Calculated properties

In experiments on ZrO2 (phase not stated), the formation enthalpy is -1090 kJ/mol. AM05 gives anatase-type ZrO<sub>2</sub> (remark: doubtful: it includes the strain energy of another functional's geometry) a formation energy of -3.44 eV per atom.

GGA-PBE gives Li<sub>2</sub>CuAlAs<sub>2</sub> (space group R3m) (remark: doubtful: it includes the strain energy of another functional's geometry) a formation energy of -0.43 eV per atom.